Computed values

Q: What does r2SCAN+rVV10 give for KIBrCl [#12]?
A: The density is 3.31 g/cm³, the energy above competing phases is 34 meV/atom and the cohesive energy is 2.44 eV/atom.

Q: What does r2SCAN+rVV10 give for cubic CsPbCl<sub>3</sub> [#221]?
A: The density is 4.16 g/cm³, the energy above competing phases is 27 meV/atom and the cohesive energy is 3.37 eV/atom.
Experiment gives it a density of 4.168 g/cm³ (cubic perovskite, 323 K, X-ray density).

Q: What does r2SCAN give for Zr2Rh [P6222]?
A: The density is 7.97 g/cm³, the energy above competing phases is 13 meV/atom, the cohesive energy is 6.19 eV/atom and the states at Fermi level is 0.98 per eV per atom.

Q: What does r2SCAN+rVV10 give for Ta<sub>4</sub>PTe<sub>4</sub> [#124]?
A: The density is 8.00 g/cm³, the energy above competing phases is 19 meV/atom, the cohesive energy is 5.76 eV/atom and the states at Fermi level is 0.28 per eV per atom.

Task: estimate the PBEsol result for LiTi<sub>2</sub>B<sub>2</sub>H<sub>2</sub> [#166].
Answer: density 3.40 g/cm³ and states at Fermi level 0.58 per eV per atom

Q: What does r2SCAN give for TiNbRu<sub>2</sub> [#225]?
A: The density is 9.42 g/cm³, the energy above competing phases is 43 meV/atom, the cohesive energy is 6.46 eV/atom and the states at Fermi level is 0.84 per eV per atom.

Task: estimate the r2SCAN+rVV10 result for NaBaHI [#129].
Answer: density 3.56 g/cm³, energy above competing phases 124 meV/atom, cohesive energy 2.77 eV/atom and states at Fermi level 0.15 per eV per atom

Q: What does r2SCAN give for LaBO3 [Pnma]?
A: The density is 5.30 g/cm³, the energy above competing phases is -69 meV/atom and the cohesive energy is 7.07 eV/atom.
Experimentally, LaBO3 (high-temperature monoclinic, P21/m) has a density of 5.06 g/cm³ (directly measured density).

Task: estimate the r2SCAN result for CaTiO<sub>3</sub> [#161].
Answer: density 3.98 g/cm³ and cohesive energy 6.50 eV/atom
Experimentally, CaTiO3 (monoclinic) has a density of 4.02 g/cm³.

Q: What does r2SCAN give for TiAu<sub>2</sub> [#139]?
A: The density is 14.50 g/cm³, the energy above competing phases is -61 meV/atom, the cohesive energy is 4.30 eV/atom and the states at Fermi level is 0.42 per eV per atom.

Q: What does r2SCAN give for PbLaO2Br [Cmcm]?
A: The density is 7.07 g/cm³, the energy above competing phases is 14 meV/atom and the cohesive energy is 5.22 eV/atom.

Q: What does r2SCAN+rVV10 give for Mg<sub>3</sub>ZrHg<sub>5</sub> [#160]?
A: The density is 9.95 g/cm³, the energy above competing phases is 59 meV/atom, the cohesive energy is 1.86 eV/atom and the states at Fermi level is 0.40 per eV per atom.

Q: What does r2SCAN+rVV10 give for Cs2AgVS4 [Fddd]?
A: The density is 3.79 g/cm³, the energy above competing phases is -40 meV/atom and the cohesive energy is 3.91 eV/atom.

Q: What does r2SCAN give for TaH [#127] (NM calculation)?
A: The density is 14.78 g/cm³ and the states at Fermi level is 0.23 per eV per atom.
Experimentally, TaH (phase not stated) has a density of 15.1 g/cm³ (298 K).

Q: What does r2SCAN+rVV10 give for NaMgSb [#62]?
A: The density is 3.60 g/cm³, the energy above competing phases is -122 meV/atom and the cohesive energy is 2.56 eV/atom.

Task: estimate the r2SCAN result for BCN [P3m1].
Answer: density 3.50 g/cm³ and cohesive energy 6.95 eV/atom
Measurements on BCN (hexagonal) find a density of 2.237 g/cm³ (powder, X-ray density, sample 2 of 3, X-ray diffraction).

Task: estimate the r2SCAN+D4 result for NH<sub>4</sub>GaF<sub>3</sub> [#225].
Answer: density 2.85 g/cm³ and energy above competing phases 74 meV/atom

Task: estimate the r2SCAN result for As<sub>2</sub>Te<sub>3</sub> [#14].
Answer: density 5.35 g/cm³, energy above competing phases 12 meV/atom and cohesive energy 2.50 eV/atom
As measured, it has a density of 6.1 g/cm³. As measured, As2Te3 (C2/m) has a cohesive energy of 2.64 eV per atom (heats of formation).

Task: estimate the r2SCAN+rVV10 result for K<sub>2</sub>TeSe<sub>2</sub> [#36].
Answer: density 3.86 g/cm³, energy above competing phases -49 meV/atom and cohesive energy 2.93 eV/atom

Q: What does r2SCAN+rVV10 give for Li<sub>2</sub>AuI<sub>3</sub> [#111]?
A: The density is 5.03 g/cm³, the energy above competing phases is 28 meV/atom and the cohesive energy is 2.80 eV/atom.

Q: What does r2SCAN give for L21 Cu<sub>2</sub>HfAl?
A: The density is 9.45 g/cm³, the energy above competing phases is 13 meV/atom, the cohesive energy is 4.79 eV/atom and the states at Fermi level is 0.28 per eV per atom.

Task: estimate the r2SCAN result for Ba<sub>2</sub>Cd<sub>3</sub>P [#164].
Answer: density 5.20 g/cm³, cohesive energy 2.40 eV/atom and states at Fermi level 0.297 per eV per atom

Q: What does r2SCAN+rVV10 give for MnGe<sub>3</sub>Se<sub>4</sub> [#160]?
A: The density is 5.64 g/cm³ and the cohesive energy is 3.66 eV/atom.

Task: estimate the r2SCAN result for Pb<sub>2</sub>LuSbO<sub>6</sub> [#14].
Answer: density 9.57 g/cm³, energy above competing phases 23 meV/atom and cohesive energy 5.01 eV/atom

Q: What does r2SCAN give for LiZn<sub>2</sub>BO<sub>4</sub> [#31]?
A: The density is 4.65 g/cm³, the energy above competing phases is 13 meV/atom and the cohesive energy is 4.85 eV/atom.

Task: estimate the r2SCAN+rVV10 result for BaSr<sub>4</sub>O<sub>5</sub> [#139].
Answer: density 5.28 g/cm³, energy above competing phases 27 meV/atom and cohesive energy 5.40 eV/atom

Q: What does PBE give for In<sub>2</sub>SeS [#166]?
A: The density is 5.77 g/cm³, the energy above competing phases is 114 meV/atom, the cohesive energy is 2.99 eV/atom and the states at Fermi level is 0.54 per eV per atom.

Task: estimate the r2SCAN+rVV10 result for In<sub>2</sub>PoSe<sub>2</sub> [#160].
Answer: density 6.60 g/cm³, energy above competing phases 85 meV/atom, cohesive energy 3.08 eV/atom and states at Fermi level 0.09 per eV per atom

Task: estimate the r2SCAN result for NaMgBN2 [I-4m2].
Answer: density 2.30 g/cm³, energy above competing phases 141 meV/atom and cohesive energy 4.50 eV/atom

Task: estimate the r2SCAN result for NaPdH [#198].
Answer: density 5.62 g/cm³, energy above competing phases 96 meV/atom and cohesive energy 2.69 eV/atom

Q: What does r2SCAN give for Ba<sub>4</sub>SiB<sub>9</sub>N<sub>9</sub>F<sub>12</sub> [#143]?
A: The density is 3.78 g/cm³, the energy above competing phases is 85 meV/atom and the cohesive energy is 6.07 eV/atom.

Task: estimate the r2SCAN result for Cu3Tl2Al8Pb2 [I4/mmm].
Answer: density 6.61 g/cm³, energy above competing phases 55 meV/atom, cohesive energy 3.43 eV/atom and states at Fermi level 0.34 per eV per atom